{"compound": "Cs2KRbMg2Cd2Sb4", "space_group": "Fmm2", "method": "DFT (LDA)", "energy of mixing from CsRbMgCdSb2 and CsKMgCdSb2 in the Pmm2 structure [meV/atom]": -0.108}